Computed values

[BLYP] BaScIrO6 (P312): density of states within about 0.2 eV of the Fermi level = 0.605 states/eV per atom, spin polarisation near the Fermi level = 81.32 %, largest spin moment on one atom = 0.983 μB
[DFT-r2SCAN] tetragonal MoCo2Pt (I4/mmm), in the MoCo2Ni lattice: density of states within about 0.2 eV of the Fermi level = 0.766 states/eV per atom, mean Fermi velocity = 3.611 10⁵ m/s, spin polarisation near the Fermi level = -20.24 %, largest spin moment on one atom = 0.834 μB